At the RPBE level, Cl(ads) on H-precovered Ru(0001) (fcc-site H, θ_H = 1 ML) (areal density of adsorbates: 0.99 nm⁻²) shows a shortest interfacial Cl-Ru bond, adsorbate Cl to substrate Ru of 2.56 Å.